Simulation summary

1. tiemannite (HgSe): r2SCAN+rVV10 elongation of the crystal's equilibrium form 1, ECS flatness 1, percentage of total facet area from the dominant form in the equilibrium morphology 55 %, weighted surface energy of the Wulff shape 0.27 J m⁻², energy of formation of a 5 nm nanocrystal -0.165 eV per atom, sphericity of the equilibrium crystal shape 0.94
2. IrPrCl (space group No. 166): r2SCAN+D4 elongation of the crystal's equilibrium form 1, percentage of total facet area from the dominant form in the equilibrium morphology 83 %
3. Ti8CO4 (space group No. 115): r2SCAN+rVV10 elongation of the crystal's equilibrium form 1.03, ECS flatness 1, percentage of total facet area from the dominant form in the equilibrium morphology 56.1 %, weighted surface energy of the Wulff shape 1.86 J m⁻², energy of formation of a 5 nm nanocrystal -1.742 eV per atom, sphericity of the equilibrium crystal shape 0.86
4. Si4AsTe5 (space group No. 71): r2SCAN+rVV10 (remark: with most of the surface rearranged) elongation of the crystal's equilibrium form 2.68, ECS flatness 1.22, percentage of total facet area from the dominant form in the equilibrium morphology 83 %, weighted surface energy of the Wulff shape 0.14 J m⁻², energy of formation of a 5 nm nanocrystal 0.266 eV per atom, sphericity of the equilibrium crystal shape 0.74
5. AlCu3Ti (space group No. 63): r2SCAN elongation of the crystal's equilibrium form 1, ECS flatness 1.03, weighted surface energy of the Wulff shape 1.935 J m⁻², energy of formation of a 5 nm nanocrystal -0.056 eV per atom, sphericity of the equilibrium crystal shape 0.97
6. Sc3IrO (space group Cmcm): r2SCAN elongation of the crystal's equilibrium form 1.12, ECS flatness 1.058, percentage of total facet area from the dominant form in the equilibrium morphology 26 %, weighted surface energy of the Wulff shape 1.40 J m⁻², energy of formation of a 5 nm nanocrystal -1.602 eV per atom, sphericity of the equilibrium crystal shape 0.95
7. WNa6N4 (space group No. 137): r2SCAN elongation of the crystal's equilibrium form 1, ECS flatness 1.25, percentage of total facet area from the dominant form in the equilibrium morphology 66 %, weighted surface energy of the Wulff shape 0.75 J m⁻², energy of formation of a 5 nm nanocrystal -0.356 eV per atom, sphericity of the equilibrium crystal shape 0.918
8. ZrHf3O (space group No. 8): r2SCAN elongation of the crystal's equilibrium form 1.02, ECS flatness 1.033, percentage of total facet area from the dominant form in the equilibrium morphology 20 %, weighted surface energy of the Wulff shape 1.92 J m⁻², energy of formation of a 5 nm nanocrystal -0.859 eV per atom, sphericity of the equilibrium crystal shape 0.94